DFT results

formula & method & remark & ΔHr(T = 298 K) [kJ mol⁻¹] \\
\hline
WOCl₄ + SiH₄ → W(SiH₃)(OH)Cl₄ (addition, gas phase) & PW6B95-D3(BJ)//ωB97X-D3(BJ) & not checked against measurements; a species has a lower, rearranged form & 58.5 \\